r2SCAN-D4//rev-vdW-DF2 run on solid Ti(C13H28N3)(C5H5)2 (C13H28N3 has SMILES CC(C)N=C([N-]C(C)C)N(C(C)C)C(C)C), molecular crystal, SG P21/c, 4 f.u./primitive cell (remark: the same calculation in rev-vdW-DF2 missed its lab check on differences between like compounds) finished: ΔE_sub (static, no vibrations) = 123.1 kJ mol⁻¹, ΔH_sub(298 K) estimated as ΔE_static − 2RT = 118.2 kJ mol⁻¹, van der Waals (D4) contribution to the static-lattice sublimation energy = 85.6 kJ mol⁻¹
rev-vdW-DF2 run on solid Sn(C14H22N2), molecular crystal, space group Cmcm, 2 formula units per primitive cell (remark: this method missed its lab check on differences between like compounds; this functional's sublimation energies depend on the pseudopotentials) finished: ΔE_sub (static, no vibrations) = 112.2 kJ mol⁻¹, molar sublimation enthalpy Δ_subH_m(298 K) = 109.3 kJ mol⁻¹, cohesive energy of the crystal relative to unrelaxed molecules = 114.7 kJ mol⁻¹, ΔE_intra (crystal conformation → relaxed gas-phase conformation) = -2.5 kJ mol⁻¹
r2SCAN-D4//rev-vdW-DF2 run on solid Mg(thd)2(en), molecular solid, space group P-1, 4 f.u. per primitive cell, ordered approximation to the disordered crystal (remark: the same calculation in rev-vdW-DF2 missed its lab check on differences between like compounds) finished: ΔE_sub (static, no vibrations) = 143.1 kJ mol⁻¹, ΔH_sub(298 K) estimated as ΔE_static − 2RT = 138.1 kJ mol⁻¹, van der Waals (D4) contribution to the static-lattice sublimation energy = 92.0 kJ mol⁻¹
r2SCAN+rVV10//rev-vdW-DF2 run on sublimation Nb2(C6H7P)4Cl8(s) → Nb2(C6H7P)4Cl8(g) (C6H7P has SMILES Pc1ccccc1), molecular crystal, orthorhombic, Pbca, Z = 4 (remark: the same calculation in rev-vdW-DF2 missed its lab check on differences between like compounds) finished: ΔE_sub (static, no vibrations) = 263.9 kJ mol⁻¹, ΔH_sub(298 K) estimated as ΔE_static − 2RT = 258.9 kJ mol⁻¹
rev-vdW-DF2 run on sublimation 1/2 Zn2(C10H12NO)2(Et)2(s) → ZnC12H17NO(g) (C10H12NO has SMILES CC(C)N=c1cccccc1[O-]), molecular solid crystallizing in P-1, primitive cell containing 1 formula unit (remark: this method missed its lab check on differences between like compounds; this functional's sublimation energies depend on the pseudopotentials) finished: ΔE_sub (static, no vibrations) = 117.4 kJ mol⁻¹, ΔH_sub(298 K) estimated as ΔE_static − 2RT = 112.5 kJ mol⁻¹
r2SCAN+rVV10//rev-vdW-DF2 run on the sublimation Sn2F4(s) → Sn2F4(g), molecules joined by long bonds, space group C2/c, 4 formula units per primitive cell (remark: the same calculation in rev-vdW-DF2 missed its lab check on differences between like compounds) finished: ΔE_sub (static, no vibrations) = 196.0 kJ mol⁻¹, molar sublimation enthalpy Δ_subH_m(298 K) = 192.7 kJ mol⁻¹
r2SCAN-D4//rev-vdW-DF2 run on sublimation Zn2(C9H18NO)2(Et)2(s) → Zn2(C9H18NO)2(Et)2(g) (C9H18NO has SMILES CC1(C)CCCC(C)(C)N1[O-]), molecular crystal, SG C2/c, 2 f.u./primitive cell (remark: the same calculation in rev-vdW-DF2 missed its lab check on differences between like compounds) finished: ΔE_sub (static, no vibrations) = 129.2 kJ mol⁻¹, ΔH_sub(298 K) estimated as ΔE_static − 2RT = 124.2 kJ mol⁻¹, van der Waals (D4) contribution to the static-lattice sublimation energy = 93.9 kJ mol⁻¹
r2SCAN+rVV10//rev-vdW-DF2 run on solid Ga(C14H26N3)(Me)2 (C14H26N3 has SMILES CC(C)(C)NCc1ccc(CNC(C)(C)C)[n-]1), molecular crystal, space group P-1, Z = 2 in the primitive cell, hypothetical structure based on the Al analogue (remark: the same calculation in rev-vdW-DF2 missed its lab check on differences between like compounds) finished: ΔE_sub (static, no vibrations) = 141.7 kJ mol⁻¹, ΔH_sub(298 K) estimated as ΔE_static − 2RT = 136.7 kJ mol⁻¹